| crystal | system | functional | remark | ΔBE(C 1s) vs. C bonded to 3 F and C in CF3COOH(g) [eV] |
|---|---|---|---|---|
| a-SiO2 (4.1 Si-CH3/nm²) | C atom (in a molecule with no bond to the surface; bonded to 3 F and C) of intact adsorbed CF3COOH, coverage 0.69 per nm² | HSE06 ΔSCF on r2SCAN+rVV10 geometries | not checked against measurements; one small patch, and a learned potential made the glass | -1.32 |